Simulation summary

MACE-MPA-0 (machine-learned potential) gives Pt3Pd3Ge2Si (Amm2) a formation energy from the elements of -0.54 eV atom⁻¹.
PBEsol gives SrMgLa2 (Pmm2) a formation energy from the elements of 0.05 eV atom⁻¹.
r²SCAN gives WGeSi (C2/m) a formation energy from the elements of -0.06 eV atom⁻¹.
PBEsol predicts that ordered CoNiAs0.5P0.5 (Imma) has a formation energy from the elements of -0.44 eV atom⁻¹.
SevenNet-l3i5 (machine-learned potential) gives Zr2Au3In2 (R-3m) (remark: doubtful: it relaxed to a cell whose proportions differ from the given one's by over 8%) a formation energy from the elements of -0.38 eV atom⁻¹.
rVV10 gives ordered Sn0.0625Ge0.75Si0.1875 (P3m1) (remark: doubtful: it includes the strain energy of another functional's geometry) a formation energy from the elements of 0.06 eV atom⁻¹.
PET-MAD-S 1.6 (machine-learned potential) predicts that InB3N4 (Pm) has a formation energy from the elements of -0.62 eV atom⁻¹.
RPA@r2SCAN predicts that lithium orthoniobate (C2/m) has a formation energy from the elements of -2.53 eV atom⁻¹.
mBEEF predicts that Ca2NiPtN (P4/mmm) has a formation energy from the elements of -0.69 eV atom⁻¹.
r2SCAN+SOC gives TiW2RuN4 (P-3m1) a formation energy from the elements of -0.51 eV atom⁻¹.
SOGGA gives TiNiSi (P63mc) a formation energy from the elements of -0.90 eV atom⁻¹.
rSCAN gives Ba2CaGeTe4 (P2/m) (remark: doubtful: it includes the strain energy of another functional's geometry) a formation energy from the elements of -1.43 eV atom⁻¹.
HSE06 gives WMo2Mn (F-43m) a formation energy from the elements of 0.58 eV atom⁻¹.
optB88-vdW gives ordered PbS0.2Se0.2Te0.6 (R3m) (remark: doubtful: it includes the strain energy of another functional's geometry) a formation energy from the elements of -0.49 eV atom⁻¹.
PBEsol predicts that ordered K2S0.5Se0.5 (R-3m) has a formation energy from the elements of -1.08 eV atom⁻¹.
HSE06 predicts that InGa3BAs5 (R3m) (remark: doubtful: it includes the strain energy of another functional's geometry) has a formation energy from the elements of -0.20 eV atom⁻¹.
PET-OMAD-S (machine-learned potential) gives LaMg2Ag4 (I4/mmm) a formation energy from the elements of -0.26 eV atom⁻¹.
PBEsol predicts that La3Lu3Bi2O6 (Cm) has a formation energy from the elements of -2.76 eV atom⁻¹.
PET-OMat-S+D3(BJ) (machine-learned potential) gives CdGa4As4Te (R3m) a formation energy from the elements of -0.25 eV atom⁻¹.
PBEsol predicts that Au2NiIn (I-4m2) has a formation energy from the elements of -0.08 eV atom⁻¹.
PET-OMAD-S (machine-learned potential) gives B2PN (I-42d) a formation energy from the elements of -0.52 eV atom⁻¹.
HSE06 predicts that monoclinic gallium(III) selenide has a formation energy from the elements of -0.70 eV atom⁻¹. When Ga2Se3 (phase not stated) is measured, the formation enthalpy is -405.85 kJ/mol (298 K).
PBEsol predicts that MgZrRhCu (F-43m) has a formation energy from the elements of -0.40 eV atom⁻¹.
SevenNet-l3i5 (machine-learned potential) predicts that RuAl5 (I4/mcm) has a formation energy from the elements of -0.41 eV atom⁻¹.